Computed values

Formula & Case & Functional & Remark & Energy of the segregated solute minus that of the solute on a substitutional site in bulk Ir [eV] \\
\hline
copper at the Σ5 (001) twist grain boundary in face-centered cubic iridium & substituting on the most compressed Ir site, one solute atom per 0.74 nm² & r²SCAN & this method missed its lab check & -0.26 \\